Computed values

r2SCAN+rVV10//rev-vdW-DF2 gives NH3* → NH2* + H* on Ru(0001) already carrying 5.9 × 10¹⁴ NH/cm² (surface cell area 1.02 nm²) (remark: the same calculation in rev-vdW-DF2 missed its lab check on clean surfaces' barriers) an E_a from the adsorbed reactant of 1.25 eV and an E_TS(covered) − E_TS(clean), both relative to the gas phase of 0.24 eV.